Simulation summary

When TiSiO4 (space group I4_1md, no. 109) is calculated with HISS, the electron band mass is 2.16 mₑ.
When CsCaCO3F (space group P-6m2) is calculated with DFT (r2SCAN), the computed lowest direct bandgap is 5.014 eV.
When VGa (space group Cmcm, no. 63) (under biaxial strain of +0.75% in the (001) plane) is calculated with DFT (r2SCAN), the longest V bond length in the first coordination shell is 2.880 Å and the ε⊥ (normal to the (001) plane) is -0.758 %.
We ran SCAN+rVV10 on Au2In2TeSe3 (space group C2) (remark: doubtful: it includes the strain energy of another functional's geometry) and found that its heat of formation is -0.3 eV atom⁻¹.